Calculated properties

When the aqueous reaction HF + Hf(OH)3(NHHf(OH)3) → Hf(OH)3(NH2) + HfF(OH)3 (undissociated molecules at 1 mol/L in pure water, no explicit solvent) is calculated with DLPNO-CCSD(T)/CBS//B3LYP-D4 plus ωB97M-V/SMD solvation (remark: checked against only a few measurements; the continuum hydrates HF too weakly), the Gibbs free energy of reaction at 25 °C is -112.6 kJ/mol.
We ran LC-ωPBE-D3(BJ)/SMD//B3LYP-D4 on the aqueous reaction CH3C(O)OOH + Si(OH)3(SiH2PH2) → CH3COOH + Si(OH)3(OSiH2PH2) (undissociated molecules at 1 mol/L in pure water, no explicit solvent) (remark: checked against only a few measurements) and found that its Gibbs free energy of reaction at 25 °C is -543.6 kJ/mol.
We ran DLPNO-CCSD(T)/CBS//B3LYP-D4 plus ωB97M-V/SMD solvation on the aqueous reaction H2O + Si(OH)2(CF3)(OSiH3) → SiH3(OH) + Si(OH)3(CF3) (undissociated molecules at 1 mol/L in pure water, no explicit solvent) (remark: checked against only a few measurements) and found that its Gibbs free energy of reaction at 25 °C is 5.6 kJ/mol.
We ran PBE0-D3(BJ)/SMD//B3LYP-D4 on the process S(O)2(OH)(OOH) + SiH(SiH3)(OSiH3)2 → H2SO4 + Si(OH)(SiH3)(OSiH3)2 in the aqueous phase (undissociated molecules at 1 mol/L in pure water, no explicit solvent) (remark: checked against only a few measurements) and found that its Gibbs free energy of reaction at 25 °C is -464.0 kJ/mol.
When the aqueous reaction H15FSi10 (SMILES F[SiH]1[SiH]2[SiH2][SiH]3[SiH2][SiH]([SiH2]2)[SiH2][SiH]1[SiH2]3) + S(O)2(OH)(OOH) → H15FOSi10 (SMILES F[SiH]1O[SiH]2[SiH2][SiH]3[SiH2][SiH]([SiH2]2)[SiH2][SiH]1[SiH2]3) + H2SO4 (undissociated molecules at 1 mol/L in pure water, no explicit solvent) is calculated with r2SCAN-D4/SMD//B3LYP-D4 (remark: checked against only a few measurements), the Gibbs free energy of reaction at 25 °C is -504.2 kJ/mol.
When the aqueous reaction HF + C2H8O2Si2 (SMILES O[Si]1(O)C[SiH2]C1) → SiF(OH)2(CH2SiH2CH3) (undissociated molecules at 1 mol/L in pure water, no explicit solvent) is calculated with ωB97M-V/C-PCM//B3LYP-D4 (remark: checked against only a few measurements), the Gibbs free energy of reaction at 25 °C is -191.4 kJ/mol.
We ran ωB97M-V/SMD//B3LYP-D4 on the process HF + SiH2(OH)(GeH3) → SiHF(OH)(GeH3) + H2 in the aqueous phase (undissociated molecules at 1 mol/L in pure water, no explicit solvent) (remark: checked against only a few measurements; the continuum hydrates HF too weakly) and found that its Gibbs free energy of reaction at 25 °C is -114.1 kJ/mol and its electronic reaction energy is -111.5 kJ/mol.
We ran r2SCAN-D4/SMD//B3LYP-D4 on the aqueous reaction HOCl + SiH3(GeH3) → HCl + SiH2(OH)(GeH3) (undissociated molecules at 1 mol/L in pure water, no explicit solvent) (remark: checked against only a few measurements) and found that its Gibbs free energy of reaction at 25 °C is -321.5 kJ/mol.
When the aqueous reaction H2O + H16GeOSi9 (SMILES O[Si]12[SiH2][SiH]3[SiH2][SiH]([SiH2][SiH]([SiH2]3)[GeH2]1)[SiH2]2) → H18GeO2Si9 (SMILES O[Si]1(O)[SiH2][SiH]2[SiH2][SiH]([GeH3])[SiH2][SiH]([SiH2]2)[SiH2]1) (undissociated molecules at 1 mol/L in pure water, no explicit solvent) is calculated with ωB97M-V/C-PCM//B3LYP-D4 (remark: checked against only a few measurements), the Gibbs free energy of reaction at 25 °C is -42.6 kJ/mol.
When the aqueous reaction H3PO4 + Hf(OH)(OSiH3)3 → P(O)(OH)2(OHf(OH)(OSiH3)2) + SiH3(OH) (undissociated molecules at 1 mol/L in pure water, no explicit solvent) is calculated with PBE0-D3(BJ)/SMD//B3LYP-D4 (remark: checked against only a few measurements), the Gibbs free energy of reaction at 25 °C is -5.9 kJ/mol.
We ran LC-ωPBE-D3(BJ)/SMD//B3LYP-D4 on HCl(aq) + Sc(OH)2(OScCl2(H2O))(H2O)(aq) → ScCl3(H2O)(aq) + Sc(OH)3(H2O)(aq) (undissociated molecules at 1 mol/L in pure water, no explicit solvent) (remark: checked against only a few measurements) and found that its Gibbs free energy of reaction at 25 °C is 1.6 kJ/mol.
We ran r2SCAN-D4/SMD//B3LYP-D4 on the reaction in water with HCl and Zr(OH)3(OZrF2(OH)) as reactants and ZrF2Cl(OH) and Zr(OH)4 as products (undissociated molecules at 1 mol/L in pure water, no explicit solvent) (remark: checked against only a few measurements) and found that its Gibbs free energy of reaction at 25 °C is -18.7 kJ/mol.
We ran ωB97M-V/SMD//B3LYP-D4 on the process HCl + Zn(OH)(SH)(H2O)2 → H2S + ZnCl(OH)(H2O)2 in the aqueous phase (undissociated molecules at 1 mol/L in pure water, no explicit solvent) (remark: checked against only a few measurements) and found that its Gibbs free energy of reaction at 25 °C is -57.0 kJ/mol and its electronic reaction energy is -55.9 kJ/mol.
When the reaction H3PO4 + Cd(OH)(SH)(H2O)2 → P(O)(OH)2(OCd(OH)(H2O)2) + H2S in aqueous solution (undissociated molecules at 1 mol/L in pure water, no explicit solvent) is calculated with ωB97M-V/C-PCM//B3LYP-D4 (remark: checked against only a few measurements), the Gibbs free energy of reaction at 25 °C is 10.8 kJ/mol.
We ran DLPNO-CCSD(T)/CBS//B3LYP-D4 plus ωB97M-V/SMD solvation on the transformation of H3PO4 plus SiF(OH)2(CH2SiH3) into SiH3(CH3) plus SiF(OH)2(OP(O)(OH)2) under aqueous conditions (undissociated molecules at 1 mol/L in pure water, no explicit solvent) (remark: checked against only a few measurements) and found that its Gibbs free energy of reaction at 25 °C is -80.3 kJ/mol.
When the process HCl + Cd(OH)(TeH)(H2O)2 → CdCl(OH)(H2O)2 + TeH2 in the aqueous phase (undissociated molecules at 1 mol/L in pure water, no explicit solvent) is calculated with ωB97M-V/C-PCM//B3LYP-D4 (remark: checked against only a few measurements), the Gibbs free energy of reaction at 25 °C is -9.5 kJ/mol.
We ran PBE0-D3(BJ)/SMD//B3LYP-D4 on the process CH3C(O)OOH + SiH2(CH3)2 → CH3COOH + SiH(OH)(CH3)2 in the aqueous phase (undissociated molecules at 1 mol/L in pure water, no explicit solvent) (remark: checked against only a few measurements) and found that its Gibbs free energy of reaction at 25 °C is -424.6 kJ/mol.
When the process NH2OH + SiH(OH)2(SiH3) → SiH(OH)2(ONH2) + SiH4 in the aqueous phase (undissociated molecules at 1 mol/L in pure water, no explicit solvent) is calculated with LC-ωPBE-D3(BJ)/SMD//B3LYP-D4 (remark: checked against only a few measurements), the Gibbs free energy of reaction at 25 °C is -102.8 kJ/mol.
We ran ωB97M-V/SMD//B3LYP-D4 on the process HF + SiF3(CH2F) → CH3F + SiF4 in the aqueous phase (undissociated molecules at 1 mol/L in pure water, no explicit solvent) (remark: checked against only a few measurements; the continuum hydrates HF too weakly) and found that its Gibbs free energy of reaction at 25 °C is -133.4 kJ/mol and its electronic reaction energy is -132.4 kJ/mol.
When the process HOCl + SiH2(OH)(GeH3) → HCl + SiH2(OH)(OGeH3) in the aqueous phase (undissociated molecules at 1 mol/L in pure water, no explicit solvent) is calculated with r2SCAN-D4/SMD//B3LYP-D4 (remark: checked against only a few measurements), the Gibbs free energy of reaction at 25 °C is -369.5 kJ/mol.
When the process SiH2F(SiH3) + HOCl → HCl + SiH2F(OSiH3) in the aqueous phase (undissociated molecules at 1 mol/L in pure water, no explicit solvent) is calculated with ωB97M-V/C-PCM//B3LYP-D4 (remark: checked against only a few measurements), the Gibbs free energy of reaction at 25 °C is -456.2 kJ/mol.